formula, space group, method, result
Zr3IrAl3Si2, P-62m, r²SCAN, interband ε2 (0.5 eV) 54; interband ε2 (0.75 eV) 40; interband ε2 (1 eV) 32; interband ε2 (1.25 eV) 23; interband ε2 (1.5 eV) 19; interband ε2 (2 eV) 26
C3H3N3O2, "P21/c, monoclinic", r2SCAN + spin-orbit coupling, valence spin splitting 0.00 meV; valence spin splitting coefficient α 0.00 eV Å; conduction spin splitting 0.00 meV; conduction spin splitting coefficient α 0.00 eV Å
CaAu2Ge2, I4/mmm, r²SCAN, wavelength (dip in reflectance) 400 nm; reflectance (dip in reflectance) 42 %
Sr2NiPt4Si3, P-4m2, r²SCAN, "electrons per atom (filled shells, Ni 3d) 8.9; band centre from the Fermi level (filled shells, Ni 3d) -1.61 eV; electrons per atom (filled shells, Pt 5d) 9.1; band centre from the Fermi level (filled shells, Pt 5d) -4.02 eV; electrons per atom (filled shells, Si 3p) 3.0; band centre from the Fermi level (filled shells, Si 3p) -3.90 eV"